[SOGGA] F₆NO₂Pd (space group Cmmm, No. 65): net magnetic moment μ = 0.1 μB per atom
[r2SCAN+rVV10] FeS₅Ta₂Te (space group Cm, No. 8): net magnetic moment μ = 0.3 μB per atom